crystal; symmetry; theory; remark; energy of mixing from HfZrTi2O8 and HfZrGe2O8 in the I-4 structure [meV/atom]
HfZrTiGeO8; I-4; DFT (LDA); doubtful: the cell and its end members may not have kept one structure; -10.04